* Si (space group Fd-3m), cleavage through a sheet of interstitial H in the (111) plane, 1.95 H per nm² or 1 per 4 primitive cells of the plane, neutral cell, cut between atomic planes 2.36 Å apart: r2SCAN (remark: may be of another magnetic state; on a k-mesh that may miss the band edges) calculated band gap (rigidly separated, far apart) 0.40 eV
* the Σ35 (513)[11-2] symmetric tilt grain boundary in rock-salt MgO: HSE06 (remark: from thin grains and few k-points, so it can be tenths of an eV off; the two grains' band edges are offset, which narrows the gap) calculated band gap 4.99 eV, highest occupied level relative to the bulk valence band maximum 0.01 eV, lowest empty level relative to the bulk conduction band minimum -1.15 eV
* aluminum nitride (space group P6_3mc), ordered alloy with Si substituting for 1 of 8 N atoms, wurtzite-type, uncharged Al8N7Si cell in space group P3m1, under pure shear stress along [-12-10] on (10-10), remaining stresses relaxed: r2SCAN (remark: on a k-mesh that may miss the band edges) calculated band gap (from the highest filled to the lowest empty level, so zero if the guest adds carriers, at 28.9% shear strain) 0.00 eV
* germanium (space group Fd-3m), ordered alloy with B substituting for 1 of 16 Ge atoms, neutral Ge15B supercell, space group F-43m, uniaxial tension along [111], all other stress components relaxed: r2SCAN (remark: on a k-mesh that may miss the band edges) calculated band gap (from the highest filled to the lowest empty level, so zero if the guest adds carriers, at 0% tensile strain) 0.00 eV, calculated band gap (from the highest filled to the lowest empty level, so zero if the guest adds carriers, at 1% tensile strain) 0.00 eV, calculated band gap (from the highest filled to the lowest empty level, so zero if the guest adds carriers, at 2.5% tensile strain) 0.00 eV, calculated band gap (from the highest filled to the lowest empty level, so zero if the guest adds carriers, at 5% tensile strain) 0.00 eV, calculated band gap (from the highest filled to the lowest empty level, so zero if the guest adds carriers, at 7.5% tensile strain) 0.00 eV, calculated band gap (from the highest filled to the lowest empty level, so zero if the guest adds carriers, at 10% tensile strain) 0.00 eV
* C (space group Fd-3m), ordered alloy with Sn on 1 of 16 C sites, neutral C15Sn cell of symmetry F-43m, in tension along [111], other stresses relaxed: r2SCAN (remark: on a k-mesh that may miss the band edges) calculated band gap (from the highest filled to the lowest empty level, so zero if the guest adds carriers, at 5.6% tensile strain) 1.06 eV, calculated band gap (from the highest filled to the lowest empty level, so zero if the guest adds carriers, at 6.2% tensile strain) 0.86 eV, calculated band gap (from the highest filled to the lowest empty level, so zero if the guest adds carriers, at 7.5% tensile strain) 0.48 eV
* gallium nitride (space group P6_3mc), wurtzite-type, compressed along [2-1-10] with transverse and shear stresses relaxed to zero: HSE06 on r2SCAN geometries (remark: past the first instability in r2SCAN; on a coarse k-mesh that may miss the band edges) band gap (at r2SCAN's highest stress) 0.00 eV
* silicon nitride (space group P6_3/m), cleavage along the (11-20) plane, β-Si3N4 structure, cleaved with one atomic layer's atoms divided between the two surfaces, both N-terminated: r2SCAN (remark: this cut was chosen for its relaxed work, and a flat one may break fewer bonds; on a k-mesh that may miss the band edges) calculated band gap (at a rigid opening of 1.4 Å) 0.14 eV, calculated band gap (at a rigid opening of 1.9 Å) 0.04 eV, calculated band gap (at a rigid opening of 2.6 Å) 0.00 eV, calculated band gap (at a rigid opening of 3.6 Å) 0.00 eV
* silica (space group P3_121), α-quartz structure, uniaxial strain perpendicular to the (11-20) plane, in-plane lattice parameters fixed: r2SCAN (remark: on a k-mesh that may miss the band edges) calculated band gap (at 15% tensile strain) 5.55 eV, calculated band gap (at 15.8% tensile strain) 5.46 eV, calculated band gap (at 16.5% tensile strain) 5.37 eV, calculated band gap (at 18% tensile strain) 5.18 eV, calculated band gap (at 21% tensile strain) 4.74 eV, calculated band gap (at 24% tensile strain) 4.27 eV
* lithium tantalate (space group R3c), structure type LiNbO3, shear plane (0001), shear direction [2-1-10], other σ_ij = 0: HSE06 on r2SCAN geometries (remark: on a coarse k-mesh that may miss the band edges) band gap (at r2SCAN's highest stress) 5.46 eV
* TiO2 (rutile) (401)[010] STGB: HSE06 (remark: from thin grains and few k-points, so it can be tenths of an eV off; the two grains' band edges are offset, which narrows the gap; may depend on the cell's size; a lower structure may exist; the boundary is a wide layer) calculated band gap 3.48 eV, highest occupied level relative to the bulk valence band maximum -0.23 eV, lowest empty level relative to the bulk conduction band minimum 0.11 eV
* the (110) twin boundary in monoclinic HfO2: PBEsol (remark: from thin grains and few k-points, so it can be tenths of an eV off; a lower structure may exist) calculated band gap 4.22 eV
* silicon carbide (space group F-43m), pure shear stress on the (111) plane in the [1-10] direction: r2SCAN (remark: on a k-mesh that may miss the band edges) calculated band gap (at 17.5% shear strain) 0.13 eV, calculated band gap (at 21% shear strain) 0.00 eV, calculated band gap (at 24.5% shear strain) 0.00 eV, calculated band gap (at 28% shear strain) 0.00 eV, calculated band gap (at 31.5% shear strain) 0.00 eV, calculated band gap (at 35% shear strain) 0.00 eV